Relaxed structures from a DFT study of Ga on Ge's site in Ge4Se3S (P-1)

They can include metastable forms and reference structures, such as a clean host or a free molecule. Learned potentials proposed many of the starting structures, and made any amorphous part.

A periodic cell (GaGe31S8Se24, charge -1), relaxed in r2SCAN+rVV10:
64
Lattice="-11.7588 0.0165 -0.0215 3.5389 -2.9523 -10.8487 -3.7098 -11.5476 0.0072" pbc="T T T"
Ga -11.686 -13.479 -9.787
Ge -5.851 -13.471 -9.498
Ge -6.956 -7.652 -9.523
Ge -1.063 -7.683 -9.499
Ge -4.528 -4.792 -9.45
Ge -3.415 -10.6 -9.427
Ge -9.362 -10.537 -9.448
Ge 1.323 -4.751 -9.437
Se -8.365 -13.819 -9.219
Se -2.54 -13.81 -9.237
Se -5.939 -10.937 -9.225
Se -0.084 -10.865 -9.238
Se -3.563 -8.061 -9.223
Se -9.452 -8 -9.226
Se -7.042 -5.137 -9.22
Se -1.186 -5.145 -9.205
S -8.874 -10.927 -7.076
S -2.97 -10.945 -7.065
S -4.081 -5.169 -7.068
S -9.96 -5.108 -7.078
Se -7.608 -2.206 -7.074
Se -6.517 -8.014 -7.021
Se -0.643 -7.988 -6.995
Se -1.731 -2.223 -6.995
Ge -2.896 -13.373 -6.767
Ge -12.33 -10.542 -6.799
Ge -8.843 -13.35 -6.715
Ge -6.487 -10.561 -6.745
Ge -4.004 -7.581 -6.725
Ge -9.888 -7.515 -6.728
Ge -1.699 -4.767 -6.719
Ge -7.571 -4.696 -6.721
Ge -4.356 -9.743 -4.152
Ge -7.918 -6.918 -4.157
Ge -8.981 -1.165 -4.223
Ge -3.11 -1.141 -4.153
Ge -10.246 -9.722 -4.137
Ge -2.045 -6.948 -4.141
Ge 0.427 -3.966 -4.115
Ge -5.441 -3.942 -4.142
Se -10.187 -12.266 -3.837
Se -4.315 -12.265 -3.799
S -7.861 -9.33 -3.798
S -1.988 -9.348 -3.771
Se -11.286 -6.498 -3.842
Se -5.402 -6.486 -3.835
S -8.941 -3.57 -3.812
S -3.06 -3.557 -3.789
Se -4.904 -9.341 -1.665
Se -5.979 -3.567 -1.652
Se -9.426 -0.674 -1.677
Se -10.764 -9.354 -1.646
Se -2.467 -6.453 -1.634
Se -8.351 -6.443 -1.648
Se -11.845 -3.576 -1.647
Se -3.556 -0.667 -1.639
Ge -13.303 -9.713 -1.377
Ge -7.419 -9.682 -1.414
Ge -8.496 -3.911 -1.434
Ge -2.6 -3.919 -1.41
Ge -10.849 -6.832 -1.329
Ge -4.966 -6.823 -1.32
Ge -6.054 -1.039 -1.333
Ge -0.143 -1.028 -1.257

A periodic cell (GaGe31S8Se24, charge +1), relaxed in r2SCAN+rVV10 with forces of up to 0.11 eV/Å left:
64
Lattice="-11.7588 0.0165 -0.0215 3.5389 -2.9523 -10.8487 -3.7098 -11.5476 0.0072" pbc="T T T"
Ge -5.96 -13.366 -9.651
Ge -1.093 -7.686 -9.587
Ge -6.999 -7.58 -9.629
Ge -3.455 -10.546 -9.497
Ge -4.556 -4.744 -9.484
Ge -9.199 -10.607 -9.424
Ge 1.414 -4.932 -9.408
Se -2.446 -13.921 -9.278
Se 0.013 -10.993 -9.281
Se -9.463 -8.073 -9.26
Se -3.588 -8.025 -9.251
Se -8.474 -13.754 -9.242
Se -5.979 -10.858 -9.248
Se -1.119 -5.174 -9.237
Se -7.083 -5.016 -9.223
Ga -11.985 -13.278 -8.87
S -2.986 -10.941 -7.111
Se -0.644 -8.033 -7.07
Se -6.53 -7.931 -7.101
S -9.924 -5.214 -7.054
S -4.067 -5.114 -7.111
Se -1.758 -2.206 -7.126
S -8.834 -10.918 -7.04
Ge -1.688 -4.742 -6.761
Se -7.489 -2.311 -6.758
Ge -8.644 -13.323 -6.699
Ge -2.999 -13.329 -6.684
Ge -6.455 -10.47 -6.734
Ge -0.617 -10.534 -6.71
Ge -9.882 -7.634 -6.738
Ge -4.018 -7.526 -6.747
Ge -7.532 -4.926 -6.701
Ge -4.351 -9.732 -4.167
Ge -2.017 -6.927 -4.167
Ge -11.293 -3.961 -4.154
Ge -10.222 -9.736 -4.14
Ge -7.903 -6.924 -4.144
Ge -5.43 -3.964 -4.116
Ge -3.128 -1.165 -4.148
Ge -9 -1.141 -4.108
Se -4.306 -12.294 -3.896
Se -11.255 -6.503 -3.874
Se -5.382 -6.508 -3.867
Se -10.191 -12.269 -3.802
S -1.955 -9.351 -3.836
S -7.835 -9.344 -3.826
S -8.924 -3.561 -3.778
S -3.045 -3.574 -3.818
Se -4.856 -9.378 -1.675
Se -10.767 -9.338 -1.657
Se -2.452 -6.472 -1.666
Se -11.848 -3.564 -1.675
Se -3.524 -0.691 -1.655
Se -8.332 -6.458 -1.647
Se -5.945 -3.592 -1.633
Se -9.445 -0.661 -1.637
Ge -13.301 -9.657 -1.483
Ge -7.374 -9.705 -1.462
Ge -4.946 -6.855 -1.372
Ge -10.835 -6.807 -1.369
Ge -8.469 -3.923 -1.411
Ge -2.604 -3.941 -1.448
Ge -0.203 -1.049 -1.393
Ge -6.02 -1.064 -1.318

A periodic cell (GaGe31S8Se24, atomic moments summing to 0.6 μB), relaxed in r2SCAN+rVV10 with forces of up to 0.18 eV/Å left:
64
Lattice="-11.7588 0.0165 -0.0215 3.5389 -2.9523 -10.8487 -3.7098 -11.5476 0.0072" pbc="T T T"
Ge -5.901 -13.435 -9.55
Ge -6.972 -7.628 -9.555
Ga -11.776 -13.433 -9.481
Ge -9.291 -10.561 -9.459
Ge -3.424 -10.577 -9.456
Ge -1.07 -7.685 -9.532
Ge -4.546 -4.777 -9.46
Ge 1.356 -4.835 -9.442
Se -2.501 -13.863 -9.28
Se -0.034 -10.925 -9.287
Se -8.413 -13.796 -9.219
Se -5.947 -10.912 -9.231
Se -9.458 -8.033 -9.23
Se -3.569 -8.048 -9.231
Se -1.158 -5.162 -9.221
Se -7.058 -5.097 -9.192
S -2.955 -10.969 -7.089
S -8.868 -10.912 -7.072
S -9.967 -5.141 -7.074
S -4.072 -5.149 -7.086
Se -1.711 -2.225 -7.052
Se -6.52 -7.986 -7.049
Se -0.639 -8.035 -7.029
Se -7.589 -2.231 -7.013
Ge -2.889 -13.38 -6.776
Ge -12.324 -10.575 -6.808
Ge -8.795 -13.325 -6.701
Ge -6.479 -10.528 -6.743
Ge -9.892 -7.557 -6.723
Ge -4.007 -7.563 -6.731
Ge -7.586 -4.762 -6.684
Ge -1.691 -4.762 -6.735
Ge -7.914 -6.923 -4.15
Ge -8.981 -1.161 -4.188
Ge -10.239 -9.733 -4.14
Ge -4.346 -9.737 -4.138
Ge -2.03 -6.939 -4.139
Ge -11.313 -3.946 -4.136
Ge -5.428 -3.949 -4.134
Ge -3.105 -1.136 -4.146
Se -5.395 -6.494 -3.853
Se -10.179 -12.278 -3.841
Se -4.299 -12.272 -3.809
S -7.856 -9.339 -3.805
S -1.972 -9.344 -3.759
Se -11.271 -6.492 -3.847
S -8.923 -3.572 -3.814
S -3.041 -3.551 -3.803
Se -4.89 -9.338 -1.663
Se -9.401 -0.686 -1.666
Se -10.764 -9.35 -1.641
Se -8.338 -6.458 -1.643
Se -2.459 -6.447 -1.644
Se -11.842 -3.556 -1.639
Se -5.957 -3.583 -1.645
Se -3.537 -0.678 -1.644
Ge -13.284 -9.715 -1.4
Ge -7.402 -9.691 -1.429
Ge -8.477 -3.925 -1.431
Ge -2.603 -3.914 -1.424
Ge -10.84 -6.822 -1.339
Ge -4.958 -6.815 -1.343
Ge -6.033 -1.055 -1.335
Ge -0.131 -1.03 -1.303

A periodic cell (GaGe31S8Se24, charge -1), relaxed in r2SCAN+rVV10:
64
Lattice="-11.7588 0.0165 -0.0215 3.5389 -2.9523 -10.8487 -3.7098 -11.5476 0.0072" pbc="T T T"
Ge -11.762 -13.362 -9.551
Ge -5.888 -13.436 -9.544
Ge -9.359 -10.57 -9.455
Ge -6.958 -7.672 -9.526
Ge -1.04 -7.671 -9.455
Ge -3.419 -10.6 -9.371
Ge -4.52 -4.811 -9.447
Ge 1.356 -4.761 -9.448
Se -5.966 -10.909 -9.268
Se -1.162 -5.115 -9.26
Se -8.386 -13.825 -9.234
Se -2.504 -13.778 -9.224
Se -0.079 -10.902 -9.166
Se -9.455 -8.026 -9.224
Se -3.548 -8.048 -9.23
Se -7.033 -5.142 -9.236
S -8.841 -10.93 -7.073
S -4.054 -5.173 -7.076
S -9.949 -5.101 -7.093
S -3.08 -10.907 -7.024
Se -6.509 -8.022 -7.027
Se -0.661 -7.927 -6.972
Se -7.621 -2.22 -7.033
Se -1.781 -2.234 -7.042
Ge -6.44 -10.571 -6.766
Ge -1.664 -4.788 -6.76
Ge -8.809 -13.335 -6.727
Ge -2.99 -13.279 -6.726
Ge -3.989 -7.591 -6.746
Ge -9.937 -7.511 -6.73
Ge -7.565 -4.744 -6.742
Ga -12.32 -10.545 -6.49
Ge -8.962 -1.139 -4.256
Ge -10.243 -9.762 -4.226
Ge -7.889 -6.937 -4.159
Ge -2.04 -6.911 -4.151
Ge -11.313 -3.946 -4.163
Ge -4.396 -9.715 -4.138
Ge -5.44 -3.969 -4.141
Ge -3.126 -1.153 -4.149
Se -10.178 -12.274 -3.85
Se -4.325 -12.256 -3.827
S -7.828 -9.347 -3.817
S -2.011 -9.318 -3.787
Se -11.275 -6.481 -3.848
Se -5.381 -6.493 -3.802
S -8.932 -3.588 -3.835
S -3.061 -3.562 -3.786
Se -10.781 -9.361 -1.699
Se -8.354 -6.458 -1.654
Se -11.842 -3.565 -1.661
Se -5.981 -3.579 -1.657
Se -9.443 -0.649 -1.712
Se -4.89 -9.365 -1.629
Se -2.46 -6.442 -1.636
Se -3.576 -0.665 -1.648
Ge -8.501 -3.923 -1.466
Ge -13.291 -9.675 -1.435
Ge -7.421 -9.671 -1.442
Ge -2.601 -3.911 -1.41
Ge -10.848 -6.845 -1.337
Ge -4.942 -6.846 -1.266
Ge -6.069 -1.054 -1.335
Ge -0.163 -1.051 -1.327

A periodic cell (GaGe31S8Se24, charge +1), relaxed in r2SCAN+rVV10:
64
Lattice="-11.7588 0.0165 -0.0215 3.5389 -2.9523 -10.8487 -3.7098 -11.5476 0.0072" pbc="T T T"
Ge -11.741 -13.57 -9.641
Se 0.04 -11.001 -9.553
Ge -5.91 -13.406 -9.491
Ge -3.508 -10.567 -9.465
Ge -9.159 -10.546 -9.477
Ge -1.073 -7.727 -9.485
Ge -6.954 -7.555 -9.524
Ge 1.357 -4.901 -9.423
Ge -4.552 -4.731 -9.397
Se -2.492 -13.902 -9.278
Se -9.438 -8.016 -9.269
Se -3.565 -8.061 -9.161
Se -8.393 -13.753 -9.143
Se -5.981 -10.875 -9.116
Se -1.154 -5.235 -9.143
Se -7.074 -5.027 -9.128
Ga -0.746 -10.58 -7.37
S -8.966 -10.82 -7.058
Se -7.703 -1.948 -7.081
S -2.933 -11.067 -7.048
Se -6.553 -7.902 -7.004
S -9.975 -5.177 -7.049
S -4.087 -5.122 -7.031
Se -1.701 -2.25 -7.014
Se -0.546 -8.224 -6.926
Ge 0.826 -1.949 -6.779
Ge -9.775 -7.618 -6.743
Ge -1.707 -4.774 -6.662
Ge -8.889 -13.215 -6.635
Ge -6.569 -10.424 -6.61
Ge -4.031 -7.519 -6.649
Ge -7.658 -4.601 -6.63
Ge -4.326 -9.768 -4.154
Ge -1.992 -6.986 -4.153
Ge -10.258 -9.676 -4.095
Ge -7.916 -6.893 -4.119
Ge -11.32 -3.971 -4.137
Ge -5.453 -3.915 -4.119
Ge -9.049 -1.128 -4.107
Ge -3.123 -1.144 -4.13
Se -5.396 -6.469 -3.872
Se -4.313 -12.299 -3.83
Se -10.218 -12.246 -3.846
S -1.941 -9.397 -3.784
S -7.861 -9.318 -3.807
Se -11.245 -6.514 -3.842
S -3.061 -3.553 -3.807
S -8.933 -3.544 -3.803
Se -4.881 -9.351 -1.693
Se -2.459 -6.458 -1.681
Se -10.742 -9.346 -1.604
Se -8.328 -6.443 -1.614
Se -11.845 -3.583 -1.648
Se -5.968 -3.559 -1.623
Se -9.427 -0.698 -1.616
Se -3.563 -0.674 -1.64
Ge -13.271 -9.704 -1.437
Ge -7.393 -9.687 -1.436
Ge -4.96 -6.818 -1.383
Ge -8.48 -3.903 -1.42
Ge -2.606 -3.933 -1.435
Ge -6.062 -1.027 -1.351
Ge -10.834 -6.813 -1.336
Ge -0.178 -1.075 -1.331

A periodic cell (GaGe31S8Se24, atomic moments summing to 0.6 μB), relaxed in r2SCAN+rVV10:
64
Lattice="-11.7588 0.0165 -0.0215 3.5389 -2.9523 -10.8487 -3.7098 -11.5476 0.0072" pbc="T T T"
Ge -11.767 -13.423 -9.579
Ge -5.863 -13.448 -9.509
Ge -9.304 -10.564 -9.461
Ge -6.939 -7.653 -9.53
Ge -1.057 -7.702 -9.491
Ge -3.424 -10.607 -9.4
Ge -4.511 -4.81 -9.427
Ge 1.359 -4.814 -9.427
Se -8.36 -13.822 -9.22
Se -2.503 -13.823 -9.207
Se -5.957 -10.918 -9.211
Se -0.048 -10.935 -9.167
Se -3.556 -8.068 -9.199
Se -9.44 -8.032 -9.229
Se -1.153 -5.167 -9.193
Se -7.031 -5.129 -9.214
S -8.869 -10.909 -7.084
S -4.062 -5.155 -7.055
S -9.938 -5.141 -7.075
Se -7.618 -2.193 -7.075
S -3.026 -10.961 -7.013
Se -6.521 -7.996 -7.024
Se -0.614 -7.991 -6.962
Se -1.734 -2.236 -7.012
Ga -0.7 -10.483 -6.77
Ge -2.931 -13.356 -6.705
Ge -8.815 -13.318 -6.73
Ge -6.483 -10.542 -6.717
Ge -9.861 -7.551 -6.727
Ge -4.007 -7.569 -6.708
Ge -1.678 -4.775 -6.704
Ge -7.557 -4.736 -6.719
Ge -12.688 -12.653 -4.207
Ge -10.26 -9.737 -4.174
Ge -7.917 -6.919 -4.164
Ge -4.382 -9.729 -4.131
Ge -2.044 -6.919 -4.139
Ge -5.443 -3.958 -4.135
Ge 0.419 -3.946 -4.146
Ge -3.129 -1.163 -4.149
Se -11.279 -6.473 -3.85
S -8.95 -3.526 -3.852
Se -10.182 -12.272 -3.845
Se -4.327 -12.273 -3.818
S -7.874 -9.337 -3.825
S -2.002 -9.332 -3.792
Se -5.397 -6.498 -3.836
S -3.059 -3.573 -3.789
Se -10.777 -9.339 -1.684
Se -8.351 -6.421 -1.665
Se -11.841 -3.576 -1.667
Se -9.437 -0.65 -1.711
Se -3.567 -0.661 -1.653
Se -4.901 -9.354 -1.64
Se -2.475 -6.448 -1.632
Se -5.972 -3.578 -1.646
Ge -8.497 -3.885 -1.463
Ge -13.291 -9.67 -1.445
Ge -7.429 -9.675 -1.441
Ge -10.845 -6.808 -1.352
Ge -2.602 -3.917 -1.412
Ge -4.979 -6.827 -1.329
Ge -6.061 -1.051 -1.336
Ge -0.166 -1.069 -1.328

A periodic cell (GaGe31S8Se24, charge -1), relaxed in r2SCAN+rVV10:
64
Lattice="-11.7588 0.0165 -0.0215 3.5389 -2.9523 -10.8487 -3.7098 -11.5476 0.0072" pbc="T T T"
Ge -11.751 -13.435 -9.573
Ge -6.968 -7.657 -9.553
Ge -5.859 -13.453 -9.525
Ge -9.33 -10.573 -9.451
Ge -1.065 -7.655 -9.5
Ge -4.552 -4.784 -9.489
Ge -3.418 -10.586 -9.419
Ge 1.351 -4.781 -9.443
Se -8.365 -13.804 -9.235
Se -2.474 -13.809 -9.172
Se -5.937 -10.918 -9.222
Se -0.078 -10.932 -9.186
Se -3.56 -8.05 -9.212
Se -9.457 -8.039 -9.225
Se -7.063 -5.134 -9.229
Se -1.169 -5.124 -9.216
S -8.849 -10.931 -7.074
S -9.959 -5.14 -7.083
S -4.087 -5.148 -7.098
Se -7.6 -2.228 -7.075
S -2.982 -10.92 -7.027
Se -6.536 -8.002 -7.045
Se -0.656 -7.995 -6.999
Se -1.761 -2.213 -7.028
Ge -8.789 -13.347 -6.718
Ge -12.371 -10.547 -6.669
Ge -6.47 -10.539 -6.731
Ge -9.904 -7.547 -6.717
Ge -4.025 -7.548 -6.721
Ge -7.573 -4.755 -6.726
Ge -1.707 -4.745 -6.725
Ge -2.92 -13.312 -6.605
Ga -12.757 -12.641 -4.349
Ge -11.284 -3.973 -4.154
Ge -10.192 -9.769 -4.143
Ge -4.362 -9.731 -4.145
Ge -7.923 -6.908 -4.114
Ge -2.041 -6.934 -4.134
Ge -5.481 -3.922 -4.12
Ge -3.168 -1.112 -4.116
Se -10.146 -12.27 -3.867
S -8.936 -3.626 -3.866
Se -4.337 -12.26 -3.836
S -7.817 -9.328 -3.785
S -1.983 -9.336 -3.797
Se -11.283 -6.513 -3.847
Se -5.406 -6.469 -3.835
S -3.097 -3.533 -3.798
Se -10.752 -9.381 -1.652
Se -11.852 -3.568 -1.663
Se -9.451 -0.664 -1.686
Se -4.871 -9.349 -1.643
Se -8.357 -6.459 -1.617
Se -2.483 -6.428 -1.634
Se -6.004 -3.565 -1.641
Se -3.559 -0.671 -1.607
Ge -8.537 -3.897 -1.522
Ge -13.28 -9.722 -1.424
Ge -7.391 -9.685 -1.407
Ge -2.614 -3.892 -1.43
Ge -6.081 -1.025 -1.388
Ge -10.848 -6.861 -1.342
Ge -4.971 -6.823 -1.331
Ge -0.149 -1.047 -1.325

A periodic cell (GaGe31S8Se24, charge +1), relaxed in r2SCAN+rVV10 with forces of up to 0.11 eV/Å left:
64
Lattice="-11.7588 0.0165 -0.0215 3.5389 -2.9523 -10.8487 -3.7098 -11.5476 0.0072" pbc="T T T"
Ge -11.759 -13.415 -9.505
Ge -5.896 -13.42 -9.536
Ge -3.441 -10.579 -9.459
Ge -9.333 -10.542 -9.459
Ge -6.968 -7.656 -9.518
Ge -1.092 -7.666 -9.549
Ge -4.511 -4.801 -9.394
Ge 1.351 -4.804 -9.44
Se -2.509 -13.81 -9.263
Se -1.172 -5.134 -9.258
Se -8.382 -13.803 -9.174
Se -5.967 -10.903 -9.229
Se -0.094 -10.9 -9.227
Se -9.47 -8.013 -9.239
Se -3.592 -8.038 -9.249
Se -7.037 -5.133 -9.186
S -8.888 -10.902 -7.083
S -2.997 -10.935 -7.094
S -9.974 -5.123 -7.087
Se -6.534 -7.994 -7.014
Se -0.67 -7.987 -7.039
S -4.062 -5.162 -7.033
Se -7.633 -2.18 -7.008
Se -1.705 -2.227 -7.025
Ge -2.887 -13.37 -6.781
Ge -0.605 -10.531 -6.753
Ge -1.663 -4.785 -6.751
Ge -8.825 -13.294 -6.714
Ge -6.5 -10.531 -6.746
Ge -4.008 -7.589 -6.731
Ge -9.911 -7.536 -6.746
Ge -7.594 -4.727 -6.723
Ge -2.9 -1.286 -4.392
Ge -4.272 -9.783 -4.186
Ge -7.93 -6.928 -4.215
Ge -2.025 -6.939 -4.159
Ge -5.39 -4.02 -4.248
Ge -10.351 -9.623 -4.104
Ge 0.335 -3.917 -4.074
Se -10.369 -12.2 -3.908
S -7.939 -9.332 -3.852
Se -5.397 -6.546 -3.884
S -2.983 -3.657 -3.866
Se -4.006 -12.32 -3.827
S -1.922 -9.368 -3.763
Se -11.288 -6.443 -3.843
S -9.027 -3.499 -3.809
Ga -8.939 -1.263 -3.489
Se -3.524 -0.718 -1.855
Se -4.91 -9.394 -1.715
Se -2.479 -6.465 -1.655
Se -8.337 -6.448 -1.685
Se -5.941 -3.59 -1.738
Se -10.809 -9.286 -1.602
Se -11.879 -3.558 -1.596
Ge -7.421 -9.748 -1.504
Ge -13.335 -9.494 -1.378
Ge -4.981 -6.862 -1.374
Ge -8.438 -3.963 -1.375
Ge -2.647 -3.923 -1.448
Ge -5.976 -1.083 -1.391
Ge -10.841 -6.755 -1.329
Ge -0.298 -1.049 -1.273
Se -9.522 -0.549 -1.321

A periodic cell (GaGe31S8Se24, atomic moments summing to 0.7 μB), relaxed in r2SCAN+rVV10 with forces of up to 0.18 eV/Å left:
64
Lattice="-11.7588 0.0165 -0.0215 3.5389 -2.9523 -10.8487 -3.7098 -11.5476 0.0072" pbc="T T T"
Ge -6.971 -7.661 -9.557
Ge -5.838 -13.45 -9.5
Ge -11.762 -13.425 -9.537
Ge -9.334 -10.568 -9.452
Ge -1.081 -7.683 -9.491
Ge -4.517 -4.797 -9.47
Ge -3.421 -10.578 -9.432
Ge 1.353 -4.797 -9.423
Se -8.352 -13.81 -9.24
Se -5.941 -10.917 -9.232
Se -9.47 -8.035 -9.237
Se -3.581 -8.046 -9.219
Se -1.159 -5.151 -9.192
Se -7.039 -5.132 -9.245
Se -2.484 -13.819 -9.135
Se -0.079 -10.925 -9.128
S -8.853 -10.93 -7.084
S -9.949 -5.159 -7.074
S -4.081 -5.138 -7.082
Se -7.58 -2.242 -7.053
S -3.02 -10.908 -7.032
Se -6.531 -7.991 -7.048
Se -0.652 -8.015 -6.977
Se -1.724 -2.203 -6.982
Ge -8.777 -13.344 -6.739
Ge -6.474 -10.533 -6.743
Ge -9.883 -7.572 -6.729
Ge -4.02 -7.549 -6.722
Ge -7.562 -4.78 -6.742
Ge -1.701 -4.753 -6.706
Ge -2.911 -13.296 -6.621
Ge -0.655 -10.561 -6.627
Ge -10.227 -9.727 -4.167
Ge -7.922 -6.918 -4.162
Ga -8.96 -1.174 -4.242
Ge -4.359 -9.726 -4.122
Ge -2.049 -6.931 -4.132
Ge 0.43 -3.978 -4.147
Ge -5.458 -3.935 -4.143
Ge -3.117 -1.139 -4.147
Se -10.168 -12.256 -3.916
S -8.963 -3.596 -3.883
Se -4.308 -12.261 -3.798
S -7.849 -9.335 -3.818
S -1.985 -9.333 -3.756
Se -11.291 -6.492 -3.845
Se -5.407 -6.481 -3.849
S -3.074 -3.554 -3.796
Se -10.75 -9.363 -1.67
Se -8.357 -6.427 -1.664
Se -11.855 -3.577 -1.673
Se -6.001 -3.555 -1.664
Se -9.459 -0.654 -1.746
Se -3.58 -0.654 -1.653
Se -4.901 -9.333 -1.639
Se -2.49 -6.439 -1.633
Ge -8.529 -3.879 -1.503
Ge -13.265 -9.699 -1.396
Ge -7.421 -9.669 -1.44
Ge -2.62 -3.906 -1.421
Ge -6.094 -1.023 -1.409
Ge -10.842 -6.835 -1.34
Ge -4.989 -6.808 -1.345
Ge -0.159 -1.068 -1.297

A periodic cell (GaGe31S8Se24, charge +1), relaxed in r2SCAN+rVV10:
64
Lattice="-11.7588 0.0165 -0.0215 3.5389 -2.9523 -10.8487 -3.7098 -11.5476 0.0072" pbc="T T T"
Ge -11.746 -13.424 -9.505
Ge -5.888 -13.44 -9.525
Ge -3.425 -10.601 -9.45
Ge -9.327 -10.541 -9.458
Ge -6.965 -7.664 -9.508
Ge -1.075 -7.683 -9.544
Ge -4.501 -4.822 -9.366
Ge 1.364 -4.823 -9.432
Se -2.499 -13.828 -9.264
Se -1.16 -5.149 -9.263
Se -5.952 -10.929 -9.211
Se -0.088 -10.905 -9.237
Se -3.575 -8.061 -9.243
Se -9.466 -8.016 -9.225
Se -8.363 -13.822 -9.106
Se -7.03 -5.146 -9.147
S -2.972 -10.957 -7.086
S -8.888 -10.893 -7.074
S -9.979 -5.12 -7.072
Se -6.519 -8.013 -7.005
Se -0.663 -7.994 -7.032
S -4.041 -5.202 -7.015
Se -1.671 -2.264 -7.014
Se -7.624 -2.181 -6.999
Ge -12.339 -10.524 -6.778
Ge -1.633 -4.832 -6.758
Ge 0.852 -1.847 -6.789
Ge -8.832 -13.261 -6.668
Ge -6.492 -10.538 -6.735
Ge -3.986 -7.625 -6.726
Ge -9.907 -7.538 -6.727
Ge -7.597 -4.727 -6.687
Ge -2.881 -1.371 -4.49
Ge -4.21 -9.813 -4.19
Ge -7.946 -6.942 -4.186
Ge -5.413 -4.058 -4.249
Ge -10.383 -9.627 -4.088
Ge -2.002 -6.951 -4.147
Ge 0.341 -3.958 -4.06
Se -10.501 -12.199 -3.935
S -7.959 -9.344 -3.853
Se -5.405 -6.575 -3.87
S -3.001 -3.698 -3.88
Se -3.817 -12.34 -3.837
Se -11.27 -6.473 -3.826
S -9.049 -3.485 -3.794
S -1.884 -9.371 -3.741
Ga -9.145 -1.214 -3.5
Se -3.552 -0.745 -1.939
Se -5.956 -3.591 -1.753
Se -4.889 -9.435 -1.723
Se -8.337 -6.451 -1.664
Se -10.797 -9.299 -1.573
Se -2.478 -6.473 -1.648
Se -11.879 -3.574 -1.581
Ge -7.408 -9.793 -1.521
Ge -2.65 -3.924 -1.456
Ge -6.017 -1.075 -1.47
Ge -4.973 -6.902 -1.366
Ge -8.454 -3.952 -1.398
Ge -13.32 -9.515 -1.346
Ge -10.836 -6.767 -1.305
Ge -0.261 -1.061 -1.255
Se -9.491 -0.566 -1.236

A periodic cell (GaGe71S18Se54, atomic moments summing to 0.7 μB), relaxed in r2SCAN+rVV10:
144
Lattice="7.2487 8.5952 -10.8559 7.1351 8.7137 10.8612 10.3895 -8.62 10.8881" pbc="T T T"
S 5.523 6.37 -7.059
Se 7.886 9.287 -7.018
Ge 7.913 6.736 -6.728
Ge 7.551 4.621 -4.106
Ge 13.434 4.618 -4.09
Ge 10.034 7.583 -4.127
Se 10.079 5.031 -3.84
S 12.415 7.964 -3.791
Se 9.485 7.951 -1.654
Se 4.704 2.171 -1.641
Se 10.587 2.168 -1.622
Se 7.112 5.085 -1.619
Se 12.995 5.073 -1.602
Se 11.898 10.849 -1.634
Ge 6.952 7.633 -1.474
Ge 2.176 1.846 -1.426
Ge 8.055 1.845 -1.416
Ge 13.929 1.832 -1.401
Ge 4.609 4.709 -1.352
Ge 12.844 7.613 -1.422
Ge 9.38 10.488 -1.394
Ge 11.765 13.387 -1.434
Ge 10.487 4.702 -1.341
Ge 6.08 1.047 1.358
Ge 11.964 1.044 1.41
Ge 17.823 1.035 1.387
Ge 8.499 3.912 1.442
Ge 10.852 6.825 1.365
Ge 16.738 6.795 1.402
Ge 13.292 9.676 1.445
Ge 15.658 12.573 1.359
Ge 14.365 3.911 1.458
Se 3.578 0.675 1.626
Se 5.974 3.584 1.649
Se 14.228 6.447 1.649
Se 8.345 6.454 1.619
Se 10.759 9.361 1.642
Se 13.146 12.212 1.624
Se 15.571 15.106 1.648
Se 9.457 0.672 1.659
Se 15.327 0.673 1.738
Se 11.841 3.579 1.676
Se 17.717 3.561 1.747
Se 16.647 9.333 1.676
S 4.144 -2.223 3.809
S 10.025 -2.227 3.834
S 3.066 3.551 3.795
S 8.933 3.555 3.812
S 14.791 3.566 3.839
Se 5.382 6.498 3.844
S 7.843 9.332 3.793
S 13.726 9.325 3.817
Se 10.172 12.263 3.843
Se 6.482 0.716 3.858
Se 12.376 0.718 3.915
Se 11.259 6.493 3.865
Se 17.139 6.464 3.906
Se 16.059 12.248 3.861
Ge 6.525 -1.839 4.148
Ge 3.151 1.12 4.118
Ge 9.003 1.129 4.144
Ge 5.442 3.94 4.129
Ge 7.909 6.904 4.109
Ge 13.785 6.902 4.141
Ge 10.226 9.707 4.125
Ge 12.703 12.658 4.113
Ge 12.41 -1.846 4.17
Ge 14.9 1.169 4.244
Ge 11.31 3.94 4.16
Ge 17.153 3.908 4.242
Ge 19.67 6.877 4.157
Ge 16.11 9.697 4.157
Ge 14.543 -1.037 6.745
Ga 16.945 1.708 6.725
Ge 5.104 1.798 6.734
Ge 7.581 4.762 6.733
Ge 19.346 4.753 6.747
Ge 12.377 10.53 6.739
Ge 12.058 -3.987 6.777
Ge 8.664 -1.02 6.752
Ge 10.975 1.789 6.75
Ge 13.44 4.769 6.753
Ge 9.9 7.574 6.755
Ge 15.771 7.586 6.769
Ge 21.656 7.566 6.78
Ge 18.256 10.526 6.758
Se 8.711 -3.575 7.037
Se 14.584 -3.588 7.033
S 16.918 -0.695 7.035
Se 7.626 2.206 7.016
Se 19.417 2.207 6.986
Se 12.425 7.978 7.03
Se 18.304 7.975 7.045
S 11.043 -0.642 7.088
Se 13.486 2.213 7.053
S 9.961 5.146 7.076
S 21.722 5.138 7.084
S 15.82 5.166 7.09
S 14.757 10.908 7.076
S 20.639 10.905 7.094
Se 9.211 -6.439 9.248
Se 8.123 -0.665 9.231
Se 14.011 -0.672 9.227
Se 10.533 2.244 9.244
Se 16.387 2.264 9.156
Se 7.045 5.116 9.213
Se 12.922 5.11 9.238
Se 18.804 5.098 9.227
Se 9.464 8.02 9.246
Se 11.621 -3.537 9.267
Se 15.339 8.02 9.266
Se 21.223 8.01 9.273
Ge 10.393 4.78 9.443
Ge 16.273 4.78 9.446
Ge 9.114 -3.901 9.534
Ge 11.481 -0.995 9.453
Ge 8.029 1.874 9.51
Ge 13.916 1.864 9.542
Ge 12.833 7.648 9.529
Ge 18.714 7.633 9.54
Ge 6.954 7.652 9.507
Ge 15.36 -1.795 12.236
Ge 14.285 3.985 12.24
Ge 20.16 3.986 12.234
Ge 12.989 -4.705 12.327
Ge 11.924 1.067 12.322
Ge 17.806 1.066 12.312
Ge 10.851 6.848 12.302
Ge 16.725 6.848 12.328
Ge 22.598 6.854 12.336
Se 12.852 -2.164 12.521
Se 15.276 0.746 12.524
Se 11.775 3.61 12.503
Se 17.651 3.606 12.504
Se 14.194 6.524 12.528
Se 20.068 6.524 12.548
S 12.364 0.712 14.691
Se 14.69 3.652 14.736
Ge 14.744 1.097 15.006
Ge 11.336 4.062 14.993
Ge 17.217 4.059 14.995
Ge 16.882 1.921 17.625
Se 16.934 -0.632 17.898
S 19.262 2.301 17.954
